DFT results

## tetragonal ScZr2Al in P4/mmm
DFT-r2SCAN results
reflectance (450 nm): 56 %
reflectance (550 nm): 59 %
reflectance (633 nm): 64 %
reflectance (650 nm): 64 %

## hexagonal CaZn2Ga3 in P6/mmm
DFT-r2SCAN results
reflectance (450 nm): 72 %
reflectance (550 nm): 63 %
reflectance (633 nm): 64 %
reflectance (650 nm): 64 %